When GaAs (space group F-43m) doped with 3.4×10²⁰ cm⁻³ Sn occupying 1.56% of the As sublattice (periodic array of neutral dopants, at the undoped r2SCAN lattice, no spin-orbit coupling) is calculated with LAK on r²SCAN geometries (remark: not checked against measurements; its carriers are neither clearly free nor bound; the valence band edge is ill-defined), the calculated center of gravity of the in-gap impurity band relative to the valence-band maximum is 0.08 eV, the calculated lower edge of the in-gap impurity band relative to the VBM is 0.03 eV, the calculated upper limit of the impurity-induced band of gap states above the valence band maximum (VBM) is 0.19 eV, the fractional occupancy f of the in-gap impurity band is 72 %, the Sn character of the in-gap impurity band is 16 % and the total projected weight of the in-gap impurity states on Sn's neighbors is 14 %.
We ran r²SCAN+rVV10 on a Cl atom (bonded to Ti, and to Al of the surface; one of 2 alike) of intact adsorbed TiCl4 on AlN(0001), with three F for every four top Al atoms (coverage 1.00 per nm²) (remark: the slab has an unscreened polarization field; a bond of the surface opens) and found that its bonded Cl–Ti distance is 2.55 Å, its adsorbate–surface Cl–Al bond length is 2.29 Å and its vertical distance above the highest heavy atom of the adsorbate-free surface is 0.6 Å.
We ran r²SCAN+rVV10//rev-vdW-DF2 on AlI3 on the CH3CH(CH3)O-modified Al3Ti(110) slab (aluminum termination, initial CH3CH(CH3)O surface density 3.6 per nm²) (1.4 nm² cell) (remark: the same calculation in rev-vdW-DF2 missed its lab check on clean surfaces; the layer rearranges into a higher form than its reference, and a lower one may exist; an adsorbed state may be short-lived; it may split as it lands) and found that its chemisorption or physisorption energy (negative if bound) is -1.20 eV and its coverage-induced change in adsorption energy from the clean surface (positive if weaker) is 1.27 eV.
We ran HSE06 on r²SCAN geometries on a Zn atom (bonded to 4 O; 3.06 Å from the defect) at interstitial H (charge +1; as a hydroxyl; nearest metals Ga at 2.4 Å, Zn at 2.5 Å, Ga at 2.6 Å, Zn at 3.1 Å and Zn at 3.1 Å) in gallium zinc oxide (amorphous, 1 Ga per 1 Zn) (remark: such values missed their lab check; a learned potential made the glass; includes a lasting rearrangement of the glass; the sign means little, as η is near 1) and found that its electric quadrupole interaction constant C_Q(⁶⁷Zn) is -24.2 MHz.
We ran HSE06-D3//r²SCAN+rVV10 on Zr(NMe2)4 adsorbed on Si(111), with one CH3 on each top Si atom (coverage 0.87 per nm², intact) (remark: not checked against measurements) and found that its E_slab+ads − E_slab − E_ads,free is -0.61 eV.
We ran r²SCAN+rVV10 on the reaction N-H* + N-Ti(OiPr)3* → (N)2Ti(OiPr)2* + iPrOH (later ligand exchange; following N-H* + Ti(OiPr)4 → N-Ti(OiPr)3* + iPrOH; the grafted Ti is bonded to one NH of the surface) on β-Si3N4(0001) (NH2: 6.0/nm², NH: 6.0/nm²) (1.50 nm² cell) (remark: may be largely strain) and found that its ZPVE correction to the reaction energy to the separated products is -0.03 eV.
When cleavage of Si-O in Si(OH)3-OB(OH)2 (cluster model for borosilicate glass) by HF alongside HCl, in water (3 further explicit waters, etchant at 1 mol/L, its parts already together, associative path) is calculated with ωB97M-V/C-PCM//B3LYP-D4 (remark: this method missed its lab check), the ΔG of the product complex vs. separated reactants (25 °C) is -1.3 kJ/mol.
When the reaction AsH3(g) → AsH2* + H* (dissociative adsorption; AsH2 goes to the Ga atom and H to the As atom) at two bonded surface atoms (bare Ga and bare As) on clean In0.5Ga0.5As (110) facet (1.46 nm² cell) is calculated with RPBE//r²SCAN+rVV10 (remark: r2SCAN+rVV10 missed its lab check on barriers; one random arrangement of the alloy), the E_a from the adsorbed state is 1.10 eV, the saddle-point energy relative to the separated reactants is 1.05 eV and the reverse barrier is 0.70 eV.
We ran r²SCAN + Kubo-Greenwood on PBEsol geometries on random vacancies on the Al sublattice of CoAl [Pm-3m, cubic] (6.1 per 100 lattice sites, or 12% of the Al sites, begun with parallel moments, atoms at rest, averaged over directions, two spin channels in parallel) (remark: spin mixing could raise it; some moments ended antiparallel, which may not be the lowest order; not fully relaxed; this functional tends to overestimate metals' moments) and found that its ρ_res is 56.5 μΩ cm and its concentration-normalised residual resistivity of the defects is 9.2 μΩ cm per % of sites.
We ran binary-encounter-Bethe (BEB) theory on G0W0 levels//ωB97X-D3(BJ) on gaseous InHI (name: hydridoiodoindium) (remark: not checked against measurements) and found that its total ionisation cross section σ_ion for 10 eV electrons is 0.414 Å², its total ionisation cross section σ_ion for 12 eV electrons is 1.79 Å², its total ionisation cross section σ_ion for 15 eV electrons is 3.82 Å², its total ionisation cross section σ_ion for 20 eV electrons is 6.37 Å², its total ionisation cross section σ_ion for 30 eV electrons is 9.16 Å² and its total ionisation cross section σ_ion for 50 eV electrons is 10.8 Å².
When a surface W atom (bonded to 10 W, and to 2 Cl of the adsorbate; 0.1 Å above the adsorbate-free surface's top heavy atom) beside the adsorbed product of the step TiCl2* → TiCl* + Cl* (earlier: TiCl4 dissociates at its bond to Cl, then the fragment gives Cl to the face) on bare W(110) surface (coverage 0.88 per nm²) is calculated with PBEsol ΔSCF on r²SCAN+rVV10 geometries (remark: its lab check passed, but had no case like this; the product may have lower forms), the W 4f7/2 core-level binding energy relative to E_F (calibrated against one experimental peak) is 31.38 eV and the E_B(W 4f7/2) − E_B(substrate W 4f7/2) is -0.01 eV.
We ran r²SCAN+rVV10//rev-vdW-DF2 on the reaction (CH3)2NNH2* → CH3N(CH2)NH2* + H* on Rh(111) precovered with 2.5 Me-amd per nm² (1.57 nm² cell, Me-amd: N,N'-dimethylacetamidinate) (remark: the same calculation in rev-vdW-DF2 missed its lab check on clean surfaces' barriers; any barrier to entering the layer is left out; the slab's lower magnetic state isn't used) and found that its energy of the activated complex relative to the reactant in the gas phase is -0.69 eV.